DFT results

Q: What does HSE06-D3(BJ)//r2SCAN+rVV10 give for the etch step *Ge + *OH + HCl(g) → *Ge-Cl + H2O(g) (HCl turning OH into H2O; once the site has reacted with 1 HCl) on clean (110) face of GeO₂ in the tetragonal rutile structure (supercell cross-section 1.07 nm²) (remark: sensitive to the slab's thickness)?
A: The calculated gap of the thin slab with its surface states (before the step) is 3.54 eV, the highest occupied level of the slab (before the step, relative to vacuum) is -9.05 eV, the lowest unoccupied level of the slab (before the step, relative to vacuum) is -5.51 eV, the calculated gap of the thin slab with its surface states (at the transition state) is 3.57 eV, the calculated gap of the thin slab with its surface states (after the step, with any gaseous product gone) is 3.26 eV and the highest occupied level of the slab (after the step, with any gaseous product gone, relative to vacuum) is -9.29 eV.

Task: estimate the optB86b-vdW on r2SCAN geometries result for vacancy-assisted Sb migration in CoSi₂ in Fm3̄m (occupying the Si lattice site, associated with a missing Si atom) (remark: not checked against measurements; an upper bound; activation energies built on it missed their lab check).
Answer: migration barrier (in all three dimensions) 1.60 eV and top of the highest hop in which the guest moves (above the lowest guest-vacancy pair) 1.13 eV

Task: estimate the PBEsol on HSE06 geometries result for a vanadium interstitial in diamond-cubic Ge (at the measured lattice, charge +1, spin 2, about Td symmetry, nucleus: Ge with 4 Ge at 2.43 to 2.51 Å and 1 V at 2.57 Å, 2.57 Å from the atom with the most spin, mean of 4 alike) (remark: not a gapped ground state in this method; the isotropic part lacks core polarization).
Answer: isotropic ⁷³Ge hyperfine coupling a 0.45 MHz and axial ⁷³Ge hyperfine coupling b (A∥ = a + 2b) 0.14 MHz

Q: What does PBEsol on HSE06 geometries give for the B-Ga pair (B(Ga)–Ga(As)) in cubic GaAs (charge -1, spin 1/2, about Cs symmetry, nucleus: Ga with 3 As at 2.46 to 2.52 Å and 1 Ga at 2.52 Å, 2.52 Å from the atom with the most spin, mean of 2 alike) (remark: the isotropic part lacks core polarization)?
A: The isotropic ⁶⁹Ga hyperfine coupling a is 421 MHz and the axial ⁶⁹Ga hyperfine coupling b (A∥ = a + 2b) is 31.2 MHz.

Task: estimate the rev-vdW-DF2 result for the band of the C-C stretch of CH bonded to two C and Ru (mixed with the bend of CH bonded to two C and Ru; the highest in wavenumber of 3 such; 3 modes per cell) at the reacting site after the step RuCp2 → C10H9Ru* + H* (RuCp2 dissociates at a C-H bond of a ring) on Ru(0001) with a (2×2) O adlayer at quarter-monolayer coverage in hcp hollows (supercell cross-section 1.0 nm²) (remark: such values missed their lab check in r2SCAN+rVV10; the product may have lower forms).
Answer: harmonic wavenumber (intensity-weighted mean) 1353 cm-1

Task: estimate the r2SCAN+rVV10 result for ferroelectric orthorhombic (Pca2_1) Hf₀.₅Zr₀.₅O₂(111) sandwiched between short-circuited Ir(111) electrodes (6 cation planes thick, ordered alloy, fcc Ir strained to fit the film, abrupt single-domain model, polarization counted from cubic fluorite, with 1 O removed for each outermost cation at its top interface, polarized away from the top interface) (remark: not checked against measurements).
Answer: out-of-plane polarization in the film's middle as a share of the bulk's 120 %

Task: estimate the r2SCAN+rVV10 result for the non-polar Pbcn phase of Hf₀.₅Zr₀.₅O₂ with 12.5% of the cations replaced by Ti (on a (111) polar-phase template at +2% epitaxial strain, in its own energetically favored orientation, one Hf₁₄Zr₁₄Ti₄O₆₄ quasirandom configuration).
Answer: effective coordination number of O 2.9 and mean bond length of O 2.076 Å

Q: What does HSE06 on r2SCAN+rVV10 geometries give for La:HfO₂ in the antipolar Pbca phase, 12.5 cation% La, with compensating V_O on 3.12% of O sites (on a (001) polar-phase template at -2% epitaxial strain, in its own energetically favored orientation, one Hf₂₈La₄O₆₂ quasirandom configuration) (remark: not checked against measurements; the polar phase is strongly distorted)?
A: The energy relative to the polar Pca21 film is -34.8 meV per formula unit.

Q: What does r2SCAN-D4//ωB97X-D3(BJ) give for the gas-phase protolysis TaH3Cp2 + CH3SH → TaH3(CH3S)Cp + CpH (remark: the same calculation in ωB97M-V missed its lab check on transition metals' reaction enthalpies)?
A: The reaction enthalpy at 298 K is 101.9 kJ/mol.

Q: What does DD-PBE0 on HSE06 geometries give for the Zn-vacancy pair (Zn(Ga)–V(O)) in β-Ga₂O₃ in C2/m (charge 0, spin 1/2, on the O site with 3 Ga at a mean 1.91 Å and the Ga site with 6 O at a mean 2.00 Å, about C1 symmetry, nucleus: O with 3 Ga at 1.88 to 2.03 Å and 1 Zn at 2.16 Å, 4.27 Å from the atom with the most spin) (remark: this charge is never the stable one)?
A: The isotropic ¹⁷O hyperfine coupling a is -17.9 MHz, the axial ¹⁷O hyperfine coupling b (A∥ = a + 2b) is -1.98 MHz, the quadrupole coupling eQVzz/h of ¹⁷O is -3.24 MHz and the net spin on the atom (in its Voronoi cell) is 0.014 electrons.

Task: estimate the transition-state theory on r2SCAN+rVV10 result for isolated Hf(ads) at step B (triangular microfacet) of Ir(111) (remark: this method missed its lab check on barriers; the program warned about an electronic state).
Answer: rate per path of hopping along the step's foot (25 °C) 4.5 s⁻¹, rate per path of hopping along the step's foot (100 °C) 930 s⁻¹, rate per path of hopping along the step's foot (250 °C) 400000 s⁻¹ and rate per path of hopping along the step's foot (400 °C) 1.2e+07 s⁻¹

Q: What does r2SCAN on r2SCAN+rVV10 geometries give for a Hf atom (bonded to 3 N and 2 C, and to 2 O of the surface) of intact adsorbed HfCp(NMe2)3 on hydroxylated m-ZrO₂(1̄11) slab with 4.5 bridge-bonded OH per nm² of surface (0.75 nm⁻² coverage) (remark: partly dissociated, with a bond stretched by over 18%; at best metastable, as a reacted form is lower; a bond of the surface opens)?
A: The Bader charge of Hf (ground state) is 2.46 e, the Bader charge of Hf (with the core hole, counting its charge) is 2.42 e and the adsorbate's gain of Bader electrons with the core hole (which overstates the charge transfer) is 0.27.

Task: estimate the r2SCAN+rVV10 result for the band of the bend of OH bonded to Si (the higher in wavenumber of 2 such; one mode per cell) at the reacting site after the step O-H* + Hf(OMe)4 → O-Hf(OMe)3* + MeOH on alpha-cristobalite SiO₂ (101) surface carrying 4.9 × 10¹⁴ single silanols/cm² (supercell cross-section 1.6 nm²) (remark: the product may have lower forms).
Answer: share of the named motion in the band 79 %

Task: estimate the ωB97X-D3(BJ) result for gaseous SbCl3(OMe2)⁻ (doublet, in loosely held pieces, anion of: trichloro(dimethyl ether)antimony).
Answer: shortest Sb-Cl distance 2.370 Å and Sb-O distance 4.620 Å

Task: estimate the ωB97M-V/SMD//B3LYP-D4 result for the aqueous cleavage of the Ge-Si bond of GeH2(OH)-SiH3 (a cluster model of SiGe) by HF2⁻ with NH4⁺ (3 further explicit waters, etchant at 1 mol/L, its parts already together, an alternative to the lowest path found, associative path) (remark: this method missed its lab check; rough, as a constrained structure stands in for a saddle; ωB97M-V's barriers for Ge and SiGe are far above those from measured etch rates).
Answer: Gibbs energy barrier at 25 °C (largest rise from the reactants or any minimum reached first) 151.2 kJ/mol

Task: estimate the TASK result for N on O's site near the interface of amorphous Al2O3 on amorphous InGaZnO4 (0.6 Å into the amorphous InGaZnO4 from interface 2, at a site bonded to 1 Al + 1 Ga + 1 In) (remark: one site in one model; a metastable level in HSE06; includes a wider rearrangement of the stack; not converged with the cell's size; an unsure charge correction; the same calculation in HSE06 missed its lab check).
Answer: transition level above valence band of amorphous InGaZnO4 (+3/+2) 1.10 eV

Task: estimate the TASK on r2SCAN geometries result for R3m InGaZnO₄ with 11.1% of the Zn atoms replaced by V (1.4×10²¹ cm⁻³) (periodically doped crystal, Ga and Zn segregated by layer, neutral dopants, cell held at the pristine r2SCAN size and shape, no spin-orbit interaction) (remark: the same calculation in HSE06 missed its lab check).
Answer: Fermi level above the valence band edge 4.025 eV and rise of the absorption edge 1.356 eV

Task: estimate the B3LYP-D4/C-PCM with 12 explicit outer waters result for aqueous [Hf(C6H6NO6)(OH)(H2O)3] (dodecahedral, singlet, ligand bound by 1 amine N and 3 carboxyl O; ligand, in any protonation state: nitrilotriacetate).
Answer: mean bond length from Hf to the ligand's carboxyl O 2.170 Å, mean bond length from Hf to the ligand's amine N 2.546 Å, mean bond length from Hf to hydroxide 2.041 Å, mean bond length from Hf to water 2.293 Å, number of hydrogen bonds donated to the outer waters 7 and number of hydrogen bonds accepted from the outer waters 6

Q: What does DFT (r2SCAN) give for a Ga atom (bonded to 4 O; 2.84 Å from the defect) at interstitial H (charge -1; as a hydroxyl; nearest metals Ga at 2.3 Å, Zn at 2.6 Å, In at 2.7 Å, Ga at 2.8 Å and In at 2.8 Å) in amorphous mixed oxide of indium, gallium and zinc in the atomic proportions 3:1:2 (remark: not checked against measurements; a learned potential made the glass; it may ionize in a larger cell; metals trap two of the electrons, and in HSE06 such forms are almost never as stable as charge +1; without the cell's charged background, about 0.2 eV higher per unit of positive charge; with the core hole its sign may differ)?
A: The initial-state Ga 1s binding-energy shift (relative to its element's mean in the defect-free film) is 0.12 eV and the initial-state Ga 1s binding-energy shift (relative to the same atom without the defect) is 0.12 eV.

Task: estimate the r2SCAN ΔSCF on r2SCAN+rVV10 geometries result for a C atom (in C2H5; bonded to 3 H and C) of the adsorbed product of the step GaEt3 → GaEt2* + Et* on clean monoclinic HfO₂(1̄11) surface (0.76 nm⁻² coverage) (remark: not checked against measurements; the product may have lower forms).
Answer: core-level C 1s binding-energy shift (relative to C bonded to 3 H and C in gaseous GaEt3) -1.00 eV, initial-state part of the C 1s shift (relative to C bonded to 3 H and C in gaseous GaEt3) 0.42 eV and final-state (screening) part of the C 1s shift (relative to C bonded to 3 H and C in gaseous GaEt3) -1.42 eV

Q: What does HSE06-D3(BJ)//r2SCAN+rVV10 give for the reaction GaCH3* → Ga* + CH3* (decomposition of an adsorbed fragment; the group's CH3 moves to a surface Ge atom that is bonded to its site) bridging neighbouring atoms of two dimers in one row (Si and Si) on otherwise clean Si₀.₅Ge₀.₅(001)-(2×1) coherently strained to Si (−2.0% strain) (periodic surface cell, 2.36 nm²) (remark: r2SCAN+rVV10 missed its lab check on barriers; one random arrangement of the alloy; the reference surface relaxed to a lower form)?
A: The activation barrier is 1.17 eV and the reverse barrier is 1.68 eV.

Task: estimate the rev-vdW-DF2 on r2SCAN+rVV10 geometries result for the reaction Si-N + CH3OH → Si-OCH3 + H-N of one molecule with one Si-N bond in amorphous Si2N2O (at one 1.72 Å bond picked as typical, with the attacked Si bonded to 4 N, and the leaving N to 3 Si at angles of 118° and 128° to the bond) (remark: the same calculation in r2SCAN+rVV10 missed its lab check on reaction energies; a learned potential made the glass; other bonds change too; the attacked bond doesn't fully break).
Answer: reaction energy (from the free gas and the empty glass, negative if favourable) 2.04 eV

Q: What does harmonic transition-state theory on r2SCAN+rVV10//rev-vdW-DF2 give for the reaction Cu(hfac)(cod)* → Cu(cyclo[CH2CH2CHCHCH2CHCHCH])(hfac)* + H* on Al-terminated θ-CuAl2(001) precovered with 13.7 H per nm² (1.83 nm² cell, cod: 1,5-cyclooctadiene, hfac: hexafluoroacetylacetonate) (remark: the same calculation in rev-vdW-DF2 missed its lab check on clean surfaces' barriers; the surface itself rearranges; the layer rearranges into a higher form than its reference, and a lower one may exist; an adsorbed state may be short-lived; it may split as it lands; may include a further rebuilding of the surface; may be too fast, as any rise to the separated fragments isn't counted)?
A: The log10 of the forward rate constant in s⁻¹ (200 °C) is -7.6, the log10 of the forward rate constant in s⁻¹ (300 °C) is -4.0 and the log10 of the forward rate constant in s⁻¹ (400 °C) is -1.4.

Task: estimate the HSE06 ΔSCF result for an In atom (bonded to 5 O at 2.05 to 2.21 Å; 1.8 Å from the defect's centre; 1.4 Å into the amorphous InGaZnO4 from the interface) at a Ga vacancy with added H (charge -2; 1.1 Å into the amorphous InGaZnO4 from the interface) in a stack of a-SiO₂ on a-InGaZnO₄ (model 2) (remark: atoms' shifts narrowly missed their lab check; one small model of the interface; includes a wider rearrangement of the stack; atoms move off their sites).
Answer: core-level In 3d binding-energy shift (relative to the mean line inside the amorphous InGaZnO4 without the defect) -0.39 eV